We ran transition-state theory on r2SCAN+rVV10 (no better than guessing on published processes) on the initial uptake of RuO4 with no inhibitor on bare Ru(0001) versus α-cristobalite SiO2(101) with 4.9 single silanols per nm² (precursor at 10 Pa) (remark: this method missed its lab check on sticking probabilities; first steps on ideal surfaces, not a film's selectivity; the limits are for a further step that takes 1 s or no time; this approach missed its lab check on selectivity; uptake on Ru(0001) may be too high) and found that its lower limit of log10 of the uptake rate on Ru(0001) over that on hydroxylated cristobalite (150 °C) is 13.3, its lower limit of log10 of the uptake rate on Ru(0001) over that on hydroxylated cristobalite (250 °C) is 11.4, its lower limit of log10 of the uptake rate on Ru(0001) over that on hydroxylated cristobalite (350 °C) is 10.1, its upper limit of log10 of the uptake rate on Ru(0001) over that on hydroxylated cristobalite (150 °C) is 23.6, its upper limit of log10 of the uptake rate on Ru(0001) over that on hydroxylated cristobalite (250 °C) is 22.2 and its upper limit of log10 of the uptake rate on Ru(0001) over that on hydroxylated cristobalite (350 °C) is 21.3.